First-principles data

- orthorhombic In$_{2}$S$_{3}$ (indium sulfide) in Fddd, orthorhombic, neutral missing sulfur atom (site 1 of 2), 40-atom simulation cell: r2SCAN+D4 calculated largest energy gap near the Fermi level 1.220 eV, calculated energy gap between occupied and unoccupied states 0.000 eV; vs expt.: undoped In2S3 (β, I41/amd): band gap = 2.1 eV (indirect)
- monoclinic Pt$_{3}$SnSeS$_{7}$ in Cm, monoclinic: rVV10 (remark: doubtful: it relaxed to a cell whose proportions differ from the given one's by over 8%) calculated largest energy gap near the Fermi level 0.431 eV, calculated energy gap between occupied and unoccupied states 0.431 eV
- monoclinic In$_{6}$AlP$_{2}$As$_{5}$ in Cm, monoclinic: r2SCAN+D4 calculated largest energy gap near the Fermi level 0.567 eV, calculated energy gap between occupied and unoccupied states 0.567 eV
- trigonal CoS$_{2}$O$_{6}$F$_{2}$ (cobalt(II) fluorosulfate) in P-3, trigonal: CAM-B3LYP calculated largest energy gap near the Fermi level 8.343 eV, calculated energy gap between occupied and unoccupied states 8.343 eV, maximum atom-resolved spin moment 2.730 μ_B